Simulation summary

crystal & space group & system & method & remark & result \\
\hline
amorphous In-Ga oxide (In:Ga = 1:2) & - & O atom (neighbours In at 2.05 Å (which has 6 O), In at 2.19 Å (5 O), In at 2.21 Å (6 O); 3.93 Å from the defect) at an O vacancy holding one H (charge -1; as H on metal; the missing O was bonded to 1 In and 2 Ga; nearest metals Ga at 1.7 Å, Ga at 1.9 Å, In at 2.2 Å, In at 3.2 Å and Ga at 3.5 Å) & HSE06 on r2SCAN geometries & such values missed their lab check; a learned potential made the glass; the structure isn't a minimum in HSE06; metals trap two of the electrons, and in HSE06 such forms are almost never as stable as charge +1 & oxygen-17 quadrupolar coupling C_Q 6.31 MHz; asymmetry parameter η of the electric field gradient tensor 0.38 \\
H-WTe2 monolayer on a polar monolayer of CuInP2S6 & - & √3×√3 on 1×1 cells, rotated by 30°, the polar layer strained to fit, the polar layer's dipole away from H-WTe2, which lies on its side without the Cu & rev-vdW-DF2 & not checked against measurements & out-of-plane electrostatic potential difference Δφ, vacuum above minus below -0.294 V \\
a-In–Ga–Zn–O with cation ratio In:Ga:Zn = 1:4:1 & - & O atom (neighbours Ga at 1.83 Å (which has 5 O), Ga at 1.93 Å (6 O), Zn at 2.10 Å (4 O), Ga at 2.12 Å (5 O); 3.88 Å from the defect) at an O vacancy (charge +2; the missing O was bonded to 1 In, 1 Ga and 1 Zn; nearest metals Zn at 2.2 Å, In at 2.4 Å, Ga at 2.7 Å, Ga at 3.2 Å and Ga at 3.8 Å) & r²SCAN & not checked against measurements; a learned potential made the glass; without the cell's charged background, about 0.2 eV higher per unit of positive charge; with the core hole its sign may differ & initial-state contribution to the O 1s binding energy shift from the average over O atoms in the defect-free film 0.71 eV; initial-state ΔBE(O 1s) vs. the same atom without the defect 0.53 eV \\
niobium disilicide & No. 180 & interstitial O atom, under 1 bar of O2, if no compound forms & r²SCAN & not checked against measurements & log₁₀ solubility of O (O/host atomic ratio) at 400 °C -2.0; log₁₀ solubility of O (O/host atomic ratio) at 800 °C -3.0 \\
magnesium oxide & No. 225 & vacancy-Ti pair (V_Mg–Ti_Mg), charge +2, spin 1, about C2v symmetry, nucleus: O with 6 Mg at 2.07 to 2.13 Å, 2.96 Å from the atom with the most spin, mean of 2 alike & HSE06 & HSE06, which gave the structure, may spread the hole too far & isotropic hyperfine interaction with the oxygen-17 nucleus -0.62 MHz; electron–nuclear dipolar coupling constant T for ¹⁷O (A∥ = A_iso + 2T) -2.15 MHz; ¹⁷O quadrupolar coupling constant CQ -0.60 MHz; ηQ 0.60; net unpaired spin inside the atomic Voronoi polyhedron 0.023 electrons; atomic p spin population ρp (PAW sphere) 0.021 electrons \\
thermal ALD of NiSi on Ni/Si-terminated NiSi(010) (axes b < a < c) from NiCp2, then SiH3CH3 & - & doses: 10 Pa for 2 s then 100 Pa for 10 s, with 5 s purges & a mean-field microkinetic model on rev-vdW-DF2 (worse than guessing on published processes) & this model missed its lab check; growth from the precursor alone may be false; the model has no sink for the precursor's carbon, so any that stays limits growth; no growth of NiSi, with solid C favoured; that may be false, as this functional puts deposition too far uphill & net areal density of Ni atoms added per cycle at 100 °C 0.00 atoms/nm²; net areal density of Si atoms added per cycle at 100 °C 0.013 atoms/nm²; net areal density of Ni atoms added per cycle at 200 °C 0.00 atoms/nm²; net areal density of Si atoms added per cycle at 200 °C 0.00 atoms/nm² \\
(100) 180° domain wall in tetragonal Pb0.667Ca0.333TiO3 & - & one random arrangement of 180 sites & r2SCAN on r2SCAN+rVV10 geometries & not checked against measurements; the walls aren't all flat & EDW 175 mJ/m²; mean energy barrier for one-step propagation of a planar domain wall 150 mJ/m² \\
Rh(111) (clean) & - & band of the bend of CH bonded to two C and Rh (the 2nd highest in wavenumber of 6 such; one mode per cell) at the reacting site before the step C5H5* + H* → CpH (earlier: CpH dissociates at a bond to H), 1.0 nm² cell & PBEsol & such values missed their lab check in r2SCAN+rVV10 & harm. freq. 1198 cm^-1 \\
4H-silicon carbide & No. 186 & Si-S pair (Si_C–S_C), 4H polytype, charge 0, C1 symmetry, local vibrational mode: the highest of 3, in a phonon gap & r²SCAN & - & mode kinetic energy fraction on the defect Si 0.48; fractional contribution to the mode kinetic energy from one Si neighbor 2.13 Å from the defect's Si 0.14; weight in the mode's kinetic energy distribution (KED) of a single Si at 2.15 Å from the defect Si, highest of 3 such atoms 0.12; fraction of the mode's kinetic energy on one Si atom 2.15 Å from the defect Si (2nd largest among 3 such atoms) 0.06; proportion of the mode's vibrational kinetic energy localized on one Si neighbor 2.15 Å from the Si of the defect (3rd highest of 3 such neighbors) 0.05; vibration angle of the defect's Si atom with respect to the c-axis 62 degrees \\
3-atom iron cluster on the bare (110) surface of rutile TiO2 & - & unreacted with the surface & r2SCAN+rVV10 & this method missed its lab check; depends on the slab's thickness & energy difference between heaped or upright and flat-lying structures (former minus latter) 0.77 eV \\
polar Pca2_1 HfO2(001) slab between the Ti faces of two TiN(111) electrodes shorted together & - & 8 cation planes thick, rock-salt TiN strained to fit the film, abrupt single-domain model, polarization counted from cubic fluorite, with 1/2 O added and 1/2 H added for each outermost cation at its top interface & RPBE on r2SCAN+rVV10 geometries & not checked against measurements; such voltages were far off in lab checks, mostly with the wrong sign & built-in bias from the top-minus-bottom electron barrier difference at zero electric displacement -0.03 V \\
BP (F-43m) with Te on 3.12% of the P sites (1.3×10²¹ cm⁻³) & - & periodic array of neutral dopants, at the undoped r2SCAN lattice, no spin-orbit coupling & HSE06 on r2SCAN geometries & not checked against measurements & host-core-aligned shift of the valence band maximum (VBM) with doping -0.042 eV; fraction of spectral weight preserved at the valence band edge 99 %; percentage contribution of tellurium to the valence band maximum (VBM) 2.5 %; host-core-aligned shift of the conduction band minimum (CBM) with doping -0.121 eV; Bloch spectral weight of the CB edge 99 %; projection of the CBM state onto Te 5.6 % \\
wurtzite GaN & P63mc & S on N's site next to a vacancy of Ga, charge -2, Cs symmetry, local vibrational mode: the 2nd highest of 4, in a phonon gap & HSE06 at r2SCAN's lattice & its lab check passed, but had no case like this & harm. freq. 397 cm^-1 \\
a single Zr adatom on Pt(111) & - & - & r2SCAN+rVV10 & the program warned about an electronic state & nearest-neighbor Pt distance at the lowest-energy site 2.45 angstrom; vertical distance above the outermost atom of the clean surface, at the minimum-energy site 1.81 angstrom; Bader charge in the most favourable adsorption site 1.64 e; adatom local spin magnetic moment, magnitude, by Hirshfeld analysis at the energetically most favorable site 0.00 Bohr magnetons; E_hcp − E_fcc -0.070 eV \\
reaction AlH3(N(CH3)3)* → AlH3* + N(CH3)3* on Al/Sc-terminated Al3Sc(111) precovered with 2.5 (MeCp) per nm² & - & 2.03 nm² cell & optB88-vdW//rev-vdW-DF2 & the same calculation in rev-vdW-DF2 missed its lab check on clean surfaces' barriers; the surface itself rearranges; the layer rearranges into a higher form than its reference, and a lower one may exist; it may split as it lands; may include a further rebuilding of the surface & forward barrier Ea,fwd, referenced to the adsorbed reactant 0.56 eV \\
W diffusion along the coincidence interface of Ru(0001) with Si-terminated 3C-SiC(111) & - & matched at 4:3 surface cells, rotated by 30°, SiC strained by 1.4% and 1.4% & RPBE & the same calculation in r2SCAN missed its lab check; an idealized interface & energy change on segregation from the lowest-energy site in bulk Ru (negative if energetically favourable) -0.27 eV \\
V_Ga near the interface of SiO2 on the polar faces of Al0.25Ga0.75N & - & 5.8 Å into the Al0.25Ga0.75N from interface 1, the metal face, (0001), of Al0.25Ga0.75N against SiO2, at a site bonded to 4 N & HISS & one site in one model; shallow levels aren't counted; the defect moves or rebonds away from this site; a broken-symmetry spin state & equilibrium trap charge state with the Fermi level at Ev of Al0.25Ga0.75N 4 e; lowest-energy charge state with the Fermi level at the Al0.25Ga0.75N CBM -3 e \\
freestanding (111)-oriented cubic fluorite CeO2 (Fm-3m) film 5 cation layers thick & - & with 3 HF taken up on each face per 51 Å² cell & r2SCAN+rVV10 & not checked against measurements; sensitive to the arrangement of H; the k-mesh can miss a band edge & mean electron affinity χ of the two faces, referenced to the bulk conduction band minimum 5.78 eV \\
non-polar orthorhombic (Pbcn) ZrO2 with Ba on 6.25% of the cation sites and Nb on 12.5% of the cation sites & - & stress-free, one quasi-random Zr26Nb4Ba2O64 cell & r2SCAN+rVV10 & not checked against measurements & relative energy (polar Pca2_1 phase = 0) 18.9 meV per formula unit \\
a-In-Ga-O (cation ratio In:Ga = 2:1) & - & In atom (bonded to 6 O; 3.87 Å from the defect) at an O vacancy (charge +2; the missing O was bonded to 2 In and 1 Ga; nearest metals Ga at 2.0 Å, In at 2.3 Å, In at 2.6 Å, Ga at 2.9 Å and Ga at 3.7 Å) & HSE06 on r2SCAN geometries & such values missed their lab check, which had only other elements; a learned potential made the glass & ¹¹⁵In C_Q -235 MHz \\
a-HfO2 on monolayer WSe2 & - & W atom (bonded to 5 Se at 2.48 to 2.53 Å and 1 W at 3.14 Å; 2.6 Å from the defect's centre; 3.1 Å into the monolayer WSe2 from the other interface) at a Se vacancy (charge -2; 1.6 Å into the monolayer WSe2 from the interface) in a stack & HSE06 ΔSCF on HSE06+D3(BJ) geometries & atoms' shifts narrowly missed their lab check; one small model of the interface & tungsten 4f binding-energy shift relative to the mean line inside defect-free monolayer WSe2 -1.41 eV \\
ordered Ga0.75Al0.25P & No. 215 & Cd-on-Ga substitution, an ordered alloy & r2SCAN with HSE06 band edges & this method missed its lab check & maximum stable charge state, q_max 0.00 e; lowest stable charge state -1 e \\
a-Ga-Zn-O (cation ratio Ga:Zn = 5:1) & - & Ga atom (bonded to 4 O; 3.81 Å from the defect) at interstitial H (charge -1; as H on metal; nearest metals Ga at 1.5 Å, Zn at 2.1 Å, Ga at 2.5 Å, Ga at 2.8 Å and Ga at 2.9 Å) & LAK on r2SCAN geometries & such values missed their lab check; a learned potential made the glass; usually not the lowest form at this charge; the sign means little, as η is near 1 & ⁷¹Ga quadrupolar coupling constant C_Q 20.3 MHz \\
single Mn adatom at a type-A step edge (square microfacet) of Ru(0001) & - & - & RPBE & the same calculation in r2SCAN+rVV10 missed its lab check on metal adatoms & ΔE_ads at the bottom of the step, from the free atom (negative for exothermic adsorption) -3.758 eV \\
a-Ga-Zn-O (cation ratio Ga:Zn = 2:1) & - & Ga atom (bonded to 5 O; 2.52 Å from the defect) at an O vacancy (charge +2; the missing O was bonded to 2 Ga and 1 Zn; nearest metals Zn at 2.4 Å, Ga at 2.5 Å, Ga at 2.8 Å, Ga at 2.9 Å and Zn at 3.3 Å) & HSE06 on r2SCAN geometries & such values missed their lab check; a learned potential made the glass & ⁷¹Ga quadrupolar coupling constant C_Q 25.3 MHz \\
Hf_Si near the HfO2/Si(001) interface & - & 8.1 Å into the Si from interface 2, the lower (001) face of Si against HfO2, at a site bonded to 4 Si & HISS & one site in one model; includes a wider rearrangement of the stack; its depth differs with its charge & U_eff (q = +1) -0.61 eV \\
zinc blende aluminum antimonide & - & Cl-on-Sb substitution, neutral, Cl relaxed off the site, like an interstitial beside a vacancy, 1e20 defects/cm³ & PBEsol (partly with r2SCAN force constants) + T-matrix and Boltzmann transport & the same calculation in r2SCAN missed its lab check; rough, as a distortion around the defect is nearly unstable & LTC at room temperature with the defect modelled solely by its mass difference ΔM 28.3 W m⁻¹ K⁻¹; lattice thermal conductivity κL at room temperature including only the force-constant perturbation of the defect 11.6 W m⁻¹ K⁻¹ \\
wet-etch step in which aqueous NH2O⁻ cleaves SiH3-H at the Si-H bond & - & 3 further explicit waters, etchant at 1 mol/L, associative path & LC-ωPBE-D3(BJ)/SMD//B3LYP-D4 & this method missed its lab check & Gibbs free energy barrier at 25 °C (largest rise from the reactants or any preceding minimum) 71.7 kJ/mol; decadic logarithm of the Eyring–Polanyi rate per bond in s⁻¹ at 25 °C with etchant at 1 mol dm⁻³ 0.2 \\
polar orthorhombic (Pca21) HfO2 with Y on 12.5% of the cation sites and W on 6.25% of the cation sites & - & stress-free, one quasi-random Hf26Y4W2O64 cell & PBEsol & - & εr^S (static, mean) 24.1; low-frequency dielectric constant along [100], the long axis, at constant strain 20.6; b-axis static k value at fixed strain 27.3; εc at fixed strain (static, polar axis) 24.4 \\
La-doped rutile TiO2 with 1 La replacing Ti and 1 interstitial Li per 16 formula units & - & lowest arrangement found, stress-free, space group P1, the ideal rutile cell's axes a ≤ b & PBEsol & the same calculation in PBEsol on the r2SCAN+rVV10 structure missed its lab check; the rutile cell is partly reconstructed; the rutile cell can't hold a distortion that may lower it & optical relative permittivity parallel to a 6.46; bb component of the electronic dielectric tensor 6.52; high-frequency dielectric constant along c 7.82 \\
the reaction Al(CH3CH(CH2)CH3)2(EtCp)* → Al(CH3CH(CH2)CH3)(EtCp)* + CH3CH(CH2)CH3* on Al-terminated NiAl(100) & - & - & harmonic transition-state theory on RPBE//rev-vdW-DF2 & a bond is so stretched that an adsorbate may be little more than its pieces; an adsorbate's ring lies on the surface, and has nearly left its metal; no saddle was found on the path & log10 k_fwd (s⁻¹) at 200 °C 12.9; log10 k_fwd (s⁻¹) at 300 °C 13.1; log10 k_fwd (s⁻¹) at 400 °C 13.1 \\
alpha-quartz SiO2 & P3221 & Zr on Si's site next to interstitial H, net spin 1 μB at charge 0 and 0 μB at charge -1, in a metastable form at charge 0 & HISS & one charge is never the lowest (negative U); such values missed their lab check & E_rel (q = 0, from the q = -1 geometry) 2.38 eV; E_rel (q = -1, from the q = 0 geometry) 3.28 eV \\